Crystal  Method  Remark  E(substitutional N) − E(most stable N state there) [eV]  Relative stability of the N interstitial (energy above the lowest-energy N state there) [eV]
N diffusion along the Σ3(112)[1-10] symmetric tilt GB in bcc Mo  r2SCAN  this method missed its lab check  2.05  0.00
N diffusion along the Σ3 (111)[1-10] symmetric tilt grain boundary in fcc Rh  RPBE  the same calculation in r2SCAN missed its lab check  0.76  0.00
N diffusion in bulk hcp Ru  PBEsol  the same calculation in r2SCAN missed its lab check  1.79  0.00